r2SCAN predicts that oxygen vacancy, low-density amorphous InGaZnO₄, 5.53 g/cc (168-atom sample no. 8) (remark: a learned potential made the glass; not checked against measurements; the RPA puts such levels lower in energy) has a CTL (+2/0) depth from the CBM, most stable site at each charge of -0.08 eV.

r2SCAN gives one N atom replacing one O atom in amorphous In-Ga-Zn oxide (In:Ga:Zn atomic ratio 2:1:3) (at an O site originally bonded to In at 2.10 Å, In at 2.10 Å, Zn at 2.17 Å, In at 2.26 Å) (remark: a learned potential made the glass; not checked against measurements, and a related check on crystals missed; a single hole may be bound too weakly; one site in one model) a donor ionization energy (1+/0) of 0.47 eV, an E_CBM - E(0/1−) of 0.21 eV, an E(1+/0) - E_VBM of 0.72 eV and an acceptor ionization energy (0/1−) of 0.99 eV.

HSE06 (relaxed in HSE06) gives one N atom replacing one O atom in amorphous In-Ga-Zn oxide (In:Ga:Zn atomic ratio 5:1:3) (mean over sites) (remark: a learned potential made the glass; not checked against measurements, and a related check on crystals missed; the RPA puts such levels lower in energy) an E_CBM - E(1+/1−) of 0.58 eV.

HSE06 gives one F atom replacing one O atom in amorphous In-Ga-Zn oxide (In:Ga:Zn atomic ratio 2:2:1) (at an O site originally bonded to In at 2.05 Å, In at 2.13 Å, In at 2.16 Å) (remark: a learned potential made the glass; not checked against measurements; one site in one model) an E_CBM - E(1+/1−) of -0.28 eV.

DD-PBE0 predicts that one N atom replacing one O atom in amorphous In-Ga-Zn oxide (In:Ga:Zn atomic ratio 10:1:1) (at an O site originally bonded to Zn at 2.03 Å, In at 2.13 Å, In at 2.16 Å, In at 2.37 Å) (remark: a learned potential made the glass; not checked against measurements, and a related check on crystals missed; a single hole may be bound too weakly; one site in one model; includes a lasting rearrangement of the glass) has a donor ionization energy (1+/0) of 0.54 eV and an E(1+/0) - E_VBM of 2.16 eV.

DD-PBE0 gives self-trapped holes (a peroxide at charge +2) in amorphous In-Zn oxide (In:Zn = 2:1) (on atoms within a few Å of an O site at the top of the valence band, originally bonded to Zn at 1.89 Å, Zn at 1.90 Å, Zn at 1.94 Å, Zn at 2.02 Å) (remark: a learned potential made the glass; not checked against measurements, and a related check on crystals missed; a single hole may be bound too weakly; one site in one model; includes a lasting rearrangement of the glass; a lower form of another sort isn't counted) an E_CBM - E(2+/1+) of 0.82 eV, a donor ionization energy (1+/0) of 1.98 eV, an E(2+/1+) - E_VBM of 1.70 eV and an E(1+/0) - E_VBM of 0.54 eV.

r2SCAN predicts that oxygen vacancy (V_O) in amorphous gallium zinc oxide with Ga:Zn = 1:1 (162-atom sample no. 5) (remark: a learned potential made the glass; not checked against measurements; the RPA puts such levels lower in energy; corrected for the glass's own relaxation) has a CTL (+2/0) depth from the CBM, most stable site at each charge of -0.10 eV.

HSE06 gives one F atom replacing one O atom in amorphous In-Ga-Zn oxide (In:Ga:Zn atomic ratio 3:1:1) (at an O site originally bonded to Zn at 2.00 Å, Zn at 2.06 Å, In at 2.12 Å, In at 2.21 Å) (remark: a learned potential made the glass; not checked against measurements; one site in one model; in a larger cell the conduction band may take its electrons) an E_CBM - E(1+/1−) of -0.88 eV.